{"compound": "BiSnTi4N2 (11-20)", "space_group": "#187", "system": "8.0 Å slab", "method": "PBEsol", "mean density of states in a window of roughly ±0.2 eV centred on EF [states/eV per atom]": 0.643}